Computed values

gaseous NiF(iPr-amd) (name: (N,N'-diisopropylacetamidinato)fluoronickel) was studied in r²SCAN-D4//ωB97X-D3(BJ) (remark: not checked against measurements; a ground state's spin is unsure), where its adiabatic ionization potential equals 7.36 eV.
Within harmonic transition-state theory on rev-vdW-DF2, Hf(NH3)I4(a) → Hf(NH2)I4(a) + H(a) on HfN(100)-Hf/N (remark: this method missed its lab check on barriers; a much lower path may exist) is found to have a log₁₀ of the forward rate constant kf (s⁻¹) at 200 °C of -4.4, a log₁₀ of the forward rate constant kf (s⁻¹) at 300 °C of -1.6, a log₁₀ of the forward rate constant kf (s⁻¹) at 400 °C of 0.5 and a common logarithm of the rate constant of the back reaction in s⁻¹ per site, at 300 °C and unit coverages of -6.1.
Within r²SCAN ΔSCF on r²SCAN+rVV10 geometries, an Al atom (bonded to 2 C, and to F of the surface) of intact adsorbed AlMe3 on fluorinated monoclinic HfO2(-111), with 18.3 F per nm² (coverage 0.76 per nm²) (remark: its lab check passed, but had no case like this; the surface is metastable, as it has a lower form; partly dissociated, with a bond stretched by over 18%; its calibration, in a metal, may not carry over; at best metastable, as a reacted form is lower; a bond of the surface opens) is found to have a BE(Al 2p3/2) relative to E_vac of the surface prior to adsorption (single-line experimental calibration) of 80.42 eV.
A Ge-for-Hf substitution (GeHf) in hafnium silicate (I41/amd) (net spin 1 μB at charge -1 and 0 μB at charge -2) was studied in HISS (remark: one charge is never the lowest (negative U); such barriers missed their lab check, and real ones can be far lower), where its classical e⁻ capture barrier (CCD curve crossing, q_initial = -1) equals 0.65 eV, its electron capture barrier from Marcus theory (initial charge state -1) equals 0.71 eV and its ΔEb for h⁺ capture (Marcus), initial charge state -2 equals 1.30 eV.
Within DFT (r2SCAN), (010) cleavage of SnCu3 (Pmmn) (D0a structure, axes b < c < a, cut between atomic planes 2.14 Å apart, with Cu and Sn outermost on both sides) (remark: not checked against measurements) is found to have a relaxed work of separation W_sep in the 1×1 surface cell (both surfaces combined) of 2.09 J m⁻², an ideal work of separation W_sep to create two unrelaxed surfaces of 2.26 J m⁻², a theoretical cohesive strength for rigid-block separation of 17.0 GPa, a displacement jump at peak traction of 0.53 Å and a rigid decohesion energy per bond crossing the cleavage plane of 0.31 eV.
A Mg monovacancy paired with a Ga-for-Mg substitution (VMg–GaMg) in magnesium oxide (in its lowest form at each charge) was studied in HSEsol (remark: the supercell may bias an open shell's anisotropy; not checked against measurements), where its algebraically smallest eigenvalue of Pij, the elastic dipole tensor, in the 0 charge state (positive if the crystal expands) equals -2.7 eV, its intermediate principal elastic dipole component, charge 0 (sign convention: positive = expansive) equals 0.6 eV and its largest principal value of the elastic dipole tensor in charge state 0 (positive for lattice expansion) equals 0.6 eV.
the reaction Ru(acac)2(CO)2* → Ru(acac)(CO)2* + acac* on Ru(10-15) precovered with 5.9 Si per nm² (1.69 nm² cell, acac: acetylacetonate) was studied in harmonic transition-state theory on RPBE//rev-vdW-DF2 (remark: DFT didn't follow the whole path; may be too fast, as any rise to the separated fragments isn't counted), where its log10 of the reactive uptake coefficient per gas-surface collision at T = 300 °C equals -20.3.
an O vacancy holding one H in amorphous In-Mg oxide (In:Mg = 5:1) (mean over sites, Fermi level at the conduction band minimum, against ½O2 and ½H2) was studied in hybrid DFT (HSE06) (remark: a learned potential made the glass; not checked against measurements; only 6 of 12 sites gave a value; some of its traps are shallow in r2SCAN, and may ionise in a larger cell), where its E_f (q = -1) equals 4.78 eV.
Within HSE06 on r²SCAN geometries, a primary O recoil in IGZO (layered, Ga/Zn-ordered structure, axes b < a < c, bonded to 3 In and 1 Zn, 182-atom cell at 0 K, kicked along [-0.12 -1 0.98], 48° from pointing at a bonded neighbour, on a line that passes 0.6 Å from the Ga atom 4.5 Å ahead, one trajectory after a recoil of 15.7 eV) (remark: not checked against measurements) is found to have an E_stored (relaxed defect configuration) of 6.07 eV.
Ta on Ga's site in GaAl3P4 (P-43m) (an ordered alloy, with the pure elements as reservoirs) was studied in r²SCAN with HSE06 band edges (remark: not checked against measurements), where its defect formation energy with EF halfway between the VBM and CBM equals 2.09 eV and its defect charge state q (EF at midgap) equals 1 e.
the splitting of surface-bound MoO2Br2 into adsorbed MoO2Br and one bromine adatom on the silicon-terminated (112) face of tetragonal MoSi2 precovered with 7.3 hydrogen atoms per square nanometer (1.24 nm² cell) was studied in optB88-vdW//rev-vdW-DF2 (remark: the same calculation in rev-vdW-DF2 missed its lab check on clean surfaces' barriers; the surface itself rearranges; the layer rearranges into a higher form than its reference, and a lower one may exist; the saddle has no imaginary mode on a rigid slab), where its barrier height from the adsorbed reactant to the transition state equals 0.81 eV.
Within transition-state theory on HSE06-D3(BJ)//r²SCAN+rVV10, the reaction InCH3(g) + NH2* → NH(InH(CH3))* (insertion in a surface bond) at a surface Al atom on otherwise H-terminated AlN(0001) (H on three top atoms in four, a neighbouring Al bears H, 1.00 nm² cell) (remark: not checked against measurements; a higher saddle may lie on the way; a lower path may exist; the path was followed in a higher electronic state; the surface rearranged as it relaxed) is found to have a base-10 logarithm of the per-site rate (s⁻¹, per free site) of barrier crossing from the gas at 1 Torr and 1100 °C of 1.0, a base-10 logarithm of the per-site rate (s⁻¹, per free site) of barrier crossing from the gas at 1 Torr and 1350 °C of 1.3, a base-10 logarithm of the per-site rate (s⁻¹, per free site) of barrier crossing from the gas at 1 Torr and 1600 °C of 1.6, a log10 k_ads→TS (k in s⁻¹) at 1100 °C of 2.2, a log10 k_ads→TS (k in s⁻¹) at 1350 °C of 3.9 and a log10 k_ads→TS (k in s⁻¹) at 1600 °C of 5.1.
Within r²SCAN+rVV10, the etch step Br2(g) → Br (on a further Ge) + Br (on the site's own Ge), with the surface's Ge-Ge and Ge-Ge parted, and Ge-H formed (the first reaction of Br2 near the Ge-Ge chain bond of (*Ge)(*GeH)2GeH) on H-terminated Ge(110) (one H per surface Ge atom) (1.36 nm² cell) is found to have an outward dipole moment of the cell at the TS relative to the unreacted surface of -1.14 e Å, a transition-state Hirshfeld charge of the reacting germanium atom of 0.08 e and a change in outward dipole moment per cell from the initial surface to the adsorbed products of -0.45 e Å.
The band of the rock of CH3 bonded to Si (mixed with the bend of OH bonded to Si; the highest in wavenumber of 3 such; 4 modes per cell) at the reacting site after the step O-H* + SiMe3(NMe2) → O-SiMe3* + HNMe2 on α-cristobalite SiO2(101) with a single-silanol density of 4.9 nm⁻² (1.6 nm² cell) was studied in HSE06-D3(BJ) (remark: such values missed their lab check in r2SCAN+rVV10; the product may have lower forms), where its ω_harm (intensity-weighted mean) equals 880 cm^-1.
An O atom (in CO2; bonded to C, and to Si of the surface) of reacted CO2 (inserted into a surface Si-Si bond) on Si(100)-(2×1), with one F on each dimer atom (coverage 0.85 per nm²) was studied in r²SCAN ΔSCF on r²SCAN+rVV10 geometries (remark: not checked against measurements; other products may be lower), where its O 1s binding energy minus that of O bonded to C in gaseous CO2 equals -3.06 eV, its O 1s CLS in the initial-state approximation, relative to O bonded to C in isolated CO2 molecules equals 0.34 eV and its O 1s core-level shift minus its initial-state part, relative to O bonded to C in gas-phase CO2 equals -3.40 eV.
Within HSE06 on r²SCAN geometries, an In atom (bonded to 5 O; to 6 O without the defect; 2.34 Å from the defect) at an O vacancy (charge 0; the missing O was bonded to 3 In and 1 Zn; nearest metals Zn at 1.9 Å, In at 1.9 Å, In at 2.1 Å, In at 2.3 Å and Ga at 3.3 Å) in amorphous InGaZnO_x (In/Ga/Zn molar ratio 2/1/3) (remark: such values missed their lab check, which had only other elements; a learned potential made the glass; the sign means little, as η is near 1) is found to have a C_Q (e²qQ/h) of ¹¹⁵In of -128 MHz.
The reaction GeH4(g) → GeH3* + H* (dissociative adsorption; GeH3 goes to the C atom and H to the Si atom) at two bonded surface atoms (bare Si and bare C) on otherwise H-covered 4H-SiC(11-20) (1.07 nm² cell) was studied in RPBE//r²SCAN+rVV10 (remark: not checked against measurements), where its initial-state adsorption energy ΔE_ads (negative if energetically favourable) equals 0.13 eV, its ΔE_rxn (separated reactants → product) equals -1.59 eV and its ΔEr (separated reactants → product) at the best site found equals -2.26 eV.
the reaction MoHCp(CO)3* → MoH(cyclo[CCHCHCHCH])(CO)3* + H* on Mo(110) precovered with 9.1 CO per nm² (1.75 nm² cell) was studied in harmonic transition-state theory on optB88-vdW//rev-vdW-DF2 (remark: the same calculation in rev-vdW-DF2 missed its lab check on clean surfaces' barriers; the barrier may be too high, as the path starts above the reactants' lowest state; a lower path, on which other bonds change too, may exist; may be too fast, as any rise to the separated fragments isn't counted), where its log₁₀ of the forward rate constant kf (s⁻¹) at 200 °C equals -16.9, its log₁₀ of the forward rate constant kf (s⁻¹) at 300 °C equals -11.6 and its log₁₀ of the forward rate constant kf (s⁻¹) at 400 °C equals -7.8.
Within r²SCAN+rVV10, the band of the skeletal bend at N bonded to two Ag and two C (mixed with the rock of CH3 bonded to N; one mode per cell) at the reacting site after the step SiMe3(NMe2) → SiMe3* + NMe2* on pristine Ag(111) (1.2 nm² cell) (remark: the product may have lower forms) is found to have a contrib. of named motion to band of 57 %.
carbon segregated at the W(001)∥TiN(001) coincidence interface (one solute atom per 0.80 nm², matched at 8:9 surface cells, rotated by 45°, TiN strained by -0.2% and -0.2%) was studied in RPBE (remark: not checked against measurements; an idealized interface, with no sites tried inside the TiN), where its minimum segregation energy over all sites, relative to an interstitial site in bulk W (negative if bound) equals -2.45 eV.
the gas-phase abstraction pathway from Ti(CH3)Cl3 + SiH3 to Ti(CH3)Cl2 + SiH3Cl was studied in ωB97X-D3(BJ), where its partial atomic charge (Hirshfeld) on Ti in product 1 equals 0.52 e, its newly formed Si–Cl bond distance in product 2 equals 2.05 Å, its Mayer bond order between the newly bonded Si and Cl atoms in the second product equals 1.13 and its Hirshfeld charge on Si in the second product equals 0.34 e.
Within DFT (r2SCAN), an O atom (bonded to 1 In and 3 Zn; 3.99 Å from the defect) at interstitial H (charge -1; as a hydroxyl; nearest metals Zn at 2.4 Å, Zn at 2.4 Å, Zn at 2.5 Å, Zn at 2.8 Å and In at 2.9 Å) in amorphous InGaZnO_x (In/Ga/Zn molar ratio 1/1/2) (remark: such values missed their lab check; a learned potential made the glass; it may ionize in a larger cell; metals trap two of the electrons, and in HSE06 such forms are almost never as stable as charge +1; includes a lasting rearrangement of the glass) is found to have a ¹⁷O NMR quadrupolar coupling parameter C_Q of 2.93 MHz and a quadrupole asymmetry parameter η of 0.81.
Within optB86b-vdW on r²SCAN geometries, a Ti-for-Si substitution (TiSi) in ruthenium monosilicide (Pm-3m) (rich limits set by the pure elements or spontaneous vacancies, ignoring other compounds) (remark: not checked against measurements) is found to have a dissolution energy of Ti from bulk Ti (Ru-rich) of -1.48 eV and a dissolution energy of Ti from bulk Ti (Si-rich) of -0.88 eV.
A Li-for-Hf substitution (LiHf) in ordered Hf0.5Zr0.5O2 (Cmmm) (with the pure elements as reservoirs) was studied in hybrid DFT (HSE06) (remark: a hybrid suits this metal reservoir poorly; not checked against measurements), where its defect formation energy with EF halfway between the VBM and CBM equals 6.89 eV, its defect charge state q (EF at midgap) equals -3 e and its E_form at the VBM (q = -3) equals 14.93 eV.